Calculated properties

## YMnCuSb$_2$ (space group #119)
WC results
remark: not the ground state
volume: 20.7 Å³ per atom

## Ti$_3$Pd$_5$ (space group #123), ε_[100] = -2.4%, uniaxial
r²SCAN results
volume: 15.3 Å³ per atom